DFT results

Calculations on an orthorhombic PdBaGe2(110) slab (Cmcm) with r2SCAN meta-GGA yield an E_surf of 0.7 J/m².
Calculations on CaMgTl (P-62m) with r2SCAN meta-GGA yield a formation energy from the elements of -0.4 eV/atom.
Calculations on CaTiAs2 (R-3m) with r2SCAN meta-GGA yield a formation energy from the elements of -1.2 eV/atom.
With BSE on r²SCAN, we obtain for orthorhombic LiP5 (Pna2_1) a P K-edge linear dichroism of 0.37 Mb and a BSE core-exciton binding energy of the first P K-edge peak of 0.1 eV.
Calculations on a monoclinic Cs3GeTe3(11-1) slab (C2/c) with r2SCAN meta-GGA yield an E_surf of 0.2 J/m².
With r²SCAN+rVV10, we obtain for tetragonal Ga2Ni2Y (I4/mmm) (remark: the magnetic order is undecided) a largest local moment of 0.35 μB, a magnetization of 0.00 T, a magnitude of the spin polarization at the Fermi level of 0.00 % and an energetic preference for ferromagnetism over the lowest-lying alternative ordering of -3 meV per magnetic atom.
Calculations on aluminum nitride (AlN) with DD-RSH-CAM yield a calculated Eg of 6.5 eV. Experiment gives it a band gap of 5.9 eV (hexagonal, 293 K).
With r2SCAN meta-GGA, we obtain for tetragonal Zr4CN (I4_1md) a root-mean-square band velocity at EF of 3.33 10⁵ m/s, an a-axis plasma frequency of 3.23 eV, an ωp (E ∥ b) of 3.23 eV and a plasma frequency ωp along c of 3.48 eV.
With r2SCAN meta-GGA, we obtain for a double perovskite IrYSr2O6(11-1) slab (P2_1/c) an E_surf of 1.2 J/m².
Calculations on the (20-1) surface of Cu2Al2SeS3 (C2) with r2SCAN meta-GGA yield an E_surf of 0.6 J/m².
Calculations on tetragonal ZrScAs2 (I4_1/amd) with phonons alone in r²SCAN, at 300 K yield an electron λ_mfp (300 K, r2SCAN, any SOC correction applied) of 6.1 nm and a phonon contribution to the electrical resistivity at 300 K of 27.55 μΩ-cm.
With r2SCAN meta-GGA, we obtain for Hf3GaC2 (P63/mmc) a r2SCAN resistivity of a square wire of width 8 nm at 300 K of 29.2 μΩ-cm.